Formula; Space group; Theory; Result; measured
Ca2Mg2GeSi; P4mm; DFT-HSE06; "ion-clamped dielectric constant 14.5; refractive index 3.80; linear birefringence 0.299; electronic zero-frequency reflectivity R(0) 0.341; αel 27.5 Å³ per formula unit"; -
Ca3Cu2O4Cl2; I4/mmm; r2SCAN and HSE06; "ion-clamped dielectric constant 4.12; lattice contribution to the static dielectric constant 7.82; refractive index 2.03; linear birefringence 0.212; electronic zero-frequency reflectivity R(0) 0.116; αel 19.3 Å³ per formula unit"; -
potassium bromate; R3m; DFT-HSE06; "ion-clamped dielectric constant 2.65; refractive index 1.63; linear birefringence 0.132; electronic zero-frequency reflectivity R(0) 0.057; αel 7.18 Å³ per formula unit"; refractive index = 1.599 (trigonal, at 589 nm, along c)
W2MoTe6 (tungsten molybdenum telluride); P-6m2; DFT-HSE06; "ion-clamped dielectric constant 13.3; refractive index 3.64; linear birefringence 1.522; electronic zero-frequency reflectivity R(0) 0.324; αel 45.8 Å³ per formula unit"; -
Ba3Fe2Ge4O14; C2; DFT-HSE06; "ion-clamped dielectric constant 3.47; refractive index 1.86; linear birefringence 0.082; electronic zero-frequency reflectivity R(0) 0.091; αel 36.0 Å³ per formula unit"; -
silver chromium disulfide; R3m; DFT-HSE06; "ion-clamped dielectric constant 8.18; refractive index 2.86; linear birefringence 0.039; electronic zero-frequency reflectivity R(0) 0.232; αel 12.3 Å³ per formula unit"; -
ScV3O9; C2/c; DFT-HSE06; "ion-clamped dielectric constant 3.46; refractive index 1.86; linear birefringence 0.032; electronic zero-frequency reflectivity R(0) 0.091; αel 23.0 Å³ per formula unit"; -
double perovskite Sr2CdTeO6; -; DFT-HSE06; "ion-clamped dielectric constant 3.66; refractive index 1.91; linear birefringence 0.008; electronic zero-frequency reflectivity R(0) 0.098; αel 15.5 Å³ per formula unit"; -